| Compound | System | Functional | Remark | ⁶⁷Zn C_Q [MHz] |
|---|---|---|---|---|
| amorphous InGaZnO₄ quenched at 3 K/ps | Zn atom (bonded to 4 O; 3.04 Å from the defect) at interstitial H (charge -1; as H on metal; nearest metals In at 1.9 Å, In at 2.0 Å, Ga at 2.7 Å, Ga at 2.8 Å and Zn at 3.0 Å) | LAK on r2SCAN geometries | such values missed their lab check; a learned potential made the glass; usually not the lowest form at this charge | -19.3 |